| formula | case | functional | remark | result |
|---|---|---|---|---|
| gas-phase reaction NbEt5 + H2O → NbEt4(OH) + C2H6 | - | ωB97M(2)//PBE0-D3(BJ) | not checked against measurements; the barrier from the reactants' complex may be much higher | one-step barrier height in enthalpy at 298 K with respect to the free reactants 21.4 kJ/mol |
| gas-phase reaction Si(OiPr)4 → SiH(OiPr)3 + Me2CO | - | CCSD(T)//PBE0-D3(BJ) | not checked against measurements | enthalpy of activation at 298 K (one step) 302.4 kJ/mol |
| gas-phase oxidative addition WCp2 + CH3OH → WH(CH3O)Cp2 | - | PW6B95-D3(BJ)//ωB97X-D3(BJ) | the same calculation in ωB97M-V missed its lab check on activation energies; strong spin-orbit coupling is left out | activation enthalpy ΔH‡ at 298 K for the singlet pathway from isolated reactants 7.7 kJ/mol |
| gas-phase oxidative addition Pt(CH3)2(cod) + H2O → PtH(CH3)2(cod)(OH) | cod: 1,5-cyclooctadiene | PBE0-D3(BJ)//ωB97X-D3(BJ) | the same calculation in ωB97M-V missed its lab check on activation energies | activation enthalpy ΔH‡ at 298 K for the singlet pathway from isolated reactants 194.4 kJ/mol |
| the gas-phase reaction B(OMe)3 + H2S → B(OMe)2(SH) + MeOH | - | PBE0-D3(BJ) | not checked against measurements; the barrier from the reactants' complex may be much higher | one-step barrier height in enthalpy at 298 K with respect to the free reactants 102.7 kJ/mol; activation entropy at 298 K and 1 bar for a single step, relative to separated reactants -151 J/(mol K) |
| gas-phase reaction PH2Br → PH + HBr | - | ωB97M(2)//ωB97M-V | not checked against measurements; the products need a change of spin | enthalpy of activation at 298 K (one step) 294.0 kJ/mol |
| the gas-phase reaction Ti(OiPr)4 + H2O → Ti(OH)(OiPr)3 + iPrOH | - | ωB97M-V//PBE0-D3(BJ) | not checked against measurements; the saddle lies below the separated products; the barrier from the reactants' complex may be much higher | one-step barrier height in enthalpy at 298 K with respect to the free reactants 13.9 kJ/mol; one-step Gibbs activation energy at 298 K and 1 bar with respect to the free reactants 60 kJ/mol; one-step Gibbs activation energy at 500 K and 1 bar with respect to the free reactants 91 kJ/mol; one-step Gibbs activation energy at 700 K and 1 bar with respect to the free reactants 122 kJ/mol |
| gas-phase reaction Sn(tBu)(NMe2)3 + NH3 → Sn(NH2)(NMe2)3 + isobutane | - | PBE0-D3(BJ) | not checked against measurements; the barrier from the reactants' complex may be much higher | one-step barrier height in enthalpy at 298 K with respect to the free reactants 177.8 kJ/mol; activation entropy at 298 K and 1 bar for a single step, relative to separated reactants -156 J/(mol K) |
| gas-phase silylation reaction MoO2Cl2 + SiHCl3 → MoO2(SiCl3)Cl + HCl | - | PW6B95-D3(BJ)//ωB97X-D3(BJ) | not checked against measurements | activation enthalpy ΔH‡ at 298 K for the singlet pathway from isolated reactants 169.8 kJ/mol |
| gas-phase reaction Al(CH2CHCH2)I2 → AlHI2 + CH2CCH2 | - | PBE0-D3(BJ) | the same calculation in ωB97M-V missed its lab check on main-group barriers; the saddle lies below the separated products | activation enthalpy at 298 K (one step) 180.5 kJ/mol; Eyring activation entropy at 298 K and 1 bar (single step) -11 J/(mol K) |
| HfCl4 + CH3OH → Hf(CH3O)Cl3 + HCl (gas-phase protonolysis) | - | ωB97M-V//ωB97X-D3(BJ) | this method missed its lab check on activation energies | activation enthalpy ΔH‡ at 298 K for the singlet pathway from isolated reactants -3.7 kJ/mol |
| the gas-phase oxidative addition Rh(Me-amd)(CO) + H2O → RhH(Me-amd)(OH)(CO) | Me-amd: N,N'-dimethylacetamidinate | PBE0-D3(BJ)//ωB97X-D3(BJ) | the same calculation in ωB97M-V missed its lab check on activation energies | activation enthalpy ΔH‡ at 298 K for the singlet pathway from isolated reactants 13.2 kJ/mol |
| gas-phase reaction HF + cyclo[OSiH2OSiH2] → HOSiH2OSiH2F | second reactant: a molecular model of a siloxane ring of two Si; surface modeled: silica | PW6B95-D3(BJ)//ωB97X-D3(BJ) | not checked against measurements | activation enthalpy ΔH‡ at 298 K for the singlet pathway from isolated reactants 23.9 kJ/mol |
| the gas-phase reaction WOBr4 + SiH4 → W(O)HBr3 + SiH3Br | - | PBE0-D3(BJ) | not checked against measurements | one-step barrier height in enthalpy at 298 K with respect to the free reactants 64.7 kJ/mol; activation entropy at 298 K and 1 bar for a single step, relative to separated reactants -143 J/(mol K) |
| the gas-phase reaction MoO2Br2 + SiH4 → MoO2HBr + SiH3Br | - | ωB97M(2)//PBE0-D3(BJ) | not checked against measurements | one-step barrier height in enthalpy at 298 K with respect to the free reactants 112.1 kJ/mol |
| gas-phase reaction Zr(OtBu)4 + H2O → Zr(OH)(OtBu)3 + tBuOH | - | ωB97M-V//PBE0-D3(BJ) | not checked against measurements; the saddle lies below the separated products; the reactants first form a complex; the barrier from the reactants' complex may be much higher | one-step barrier height in enthalpy at 298 K with respect to the free reactants -13.2 kJ/mol; one-step Gibbs activation energy at 298 K and 1 bar with respect to the free reactants 47 kJ/mol; one-step Gibbs activation energy at 500 K and 1 bar with respect to the free reactants 88 kJ/mol; one-step Gibbs activation energy at 700 K and 1 bar with respect to the free reactants 128 kJ/mol |
| gas-phase reaction Rh(EtCp)(C2H4)2 + H2 → RhH(C2H4)2 + EtCpH | - | r2SCAN-D4//PBE0-D3(BJ) | not checked against measurements; the saddle lies below the separated products; oxidative addition wasn't searched | one-step barrier height in enthalpy at 298 K with respect to the free reactants 149.2 kJ/mol |
| the gas-phase silylation MoO2Cl2 + Si2Cl6 → MoO2(SiCl3)Cl + SiCl4 | - | r2SCAN-D4//ωB97X-D3(BJ) | not checked against measurements | activation enthalpy ΔH‡ at 298 K for the singlet pathway from isolated reactants 223.2 kJ/mol |
| gas-phase reaction MoO2Cl2 + SiH4 → MoO2HCl + SiH3Cl | - | r2SCAN-D4//PBE0-D3(BJ) | not checked against measurements | one-step barrier height in enthalpy at 298 K with respect to the free reactants 104.2 kJ/mol |
| the gas-phase reaction WF6 + Si(OOH)(OSiH3)3 → W(OOSi(OSiH3)3)F5 + HF | second reactant: a molecular model of a hydroperoxide; surface modeled: silica | ωB97M-V//ωB97X-D3(BJ) | not checked against measurements | activation enthalpy ΔH‡ at 298 K for the singlet pathway from isolated reactants 71.8 kJ/mol |
| AlH(CH3)2 + H2O2 → Al(CH3)2(OOH) + H2 (gas-phase protonolysis) | - | PW6B95-D3(BJ)//ωB97X-D3(BJ) | the same calculation in ωB97M-V missed its lab check on activation energies | activation enthalpy ΔH‡ at 298 K for the singlet pathway from isolated reactants -23.4 kJ/mol |
| gas-phase reaction Hf(N(CH3)2)3Cp + cyclo[NHSiH2NHSiH2] → Hf(cyclo[NSiH2NHSiH2])(N(CH3)2)2Cp + HN(CH3)2 | second reactant: a molecular model of a silazane ring of two Si; surface modeled: silicon nitride | PBE0-D3(BJ)//ωB97X-D3(BJ) | not checked against measurements; a structure keeps a stray imaginary mode | activation enthalpy ΔH‡ at 298 K for the singlet pathway from isolated reactants 2.1 kJ/mol |
| gas-phase reaction Pt(Me-amd)2 + H2O → Pt(OH)(Me-amd) + HMe-amd | Me-amd: N,N'-dimethylacetamidinato | PBE0-D3(BJ) | not checked against measurements; the saddle lies below the separated products; the barrier from the reactants' complex may be much higher | one-step barrier height in enthalpy at 298 K with respect to the free reactants 70.5 kJ/mol; activation entropy at 298 K and 1 bar for a single step, relative to separated reactants -154 J/(mol K) |
| the gas-phase reaction Al(N(CH3)2)2(MeCp) → AlH(N(CH3)2)2 + cyclo[C(CH2)CHCHCHCH] | - | optB88-vdW//PBE0-D3(BJ) | the same calculation in ωB97M-V missed its lab check on main-group barriers; a bond opens before this saddle, over an unknown barrier | activation enthalpy at 298 K (one step) 166.1 kJ/mol |
| gas-phase oxygen atom transfer reaction MoO2F2 + CO → MoOF2 + CO2 | - | PW6B95-D3(BJ)//ωB97X-D3(BJ) | the same calculation in ωB97M-V missed its lab check on activation energies | activation enthalpy ΔH‡ at 298 K for the singlet pathway from isolated reactants 107.6 kJ/mol |
| the gas-phase abstraction Ru(C6H6)(chd) + NH2 → Ru(cyclo[CH2CHCHCHCHCH])(C6H6) + NH3 | chd: 1,3-cyclohexadiene | PBE0-D3(BJ)//ωB97X-D3(BJ) | the same calculation in ωB97M-V missed its lab check on activation energies | Δ‡H at 298 K (doublet PES, referenced to separated reactants) -4.0 kJ/mol |
| gas-phase reaction RhHI2 → RhI + HI | - | ωB97M(2)//PBE0-D3(BJ) | not checked against measurements; the saddle lies below the separated products; a ground state's spin is unsure; the program warned about an electronic state; the products need a change of spin | enthalpy of activation at 298 K (one step) 132.6 kJ/mol |
| gas-phase reaction Sc(MeCp)3 → Sc(cyclo[C(CH2)CHCHCHCH])(MeCp) + cyclo[C(CH3)CHCH2CHCH] | - | r2SCAN-D4//PBE0-D3(BJ) | the same calculation in ωB97M-V missed its lab check on main-group barriers; the saddle lies below the separated products; a bond opens before this saddle, over an unknown barrier | activation enthalpy at 298 K (one step) 150.0 kJ/mol |
| gas-phase reaction ZnH(SH) → Zn + H2S | - | CCSD(T)//PBE0-D3(BJ) | not checked against measurements | enthalpy of activation at 298 K (one step) 266.9 kJ/mol |
| gas-phase oxidative addition Rh(C2H4)Cp + CH3OH → RhH(C2H4)(CH3O)Cp | - | PBE0-D3(BJ)//ωB97X-D3(BJ) | the same calculation in ωB97M-V missed its lab check on activation energies | activation enthalpy ΔH‡ at 298 K for the singlet pathway from isolated reactants 17.9 kJ/mol |
| the gas-phase reaction Al(C2H5)Br2 → AlHBr2 + C2H4 | - | r2SCAN-D4//PBE0-D3(BJ) | the same calculation in ωB97M-V missed its lab check on main-group barriers; the saddle lies below the separated products | activation enthalpy at 298 K (one step) 135.8 kJ/mol |
| gas-phase reaction GaMe2(OiPr) → GaMe2(OH) + propene | - | PBE0-D3(BJ) | not checked against measurements | enthalpy of activation at 298 K (one step) 252.6 kJ/mol; entropy change from reactants to transition state at 298 K and 1 bar, one step 6 J/(mol K) |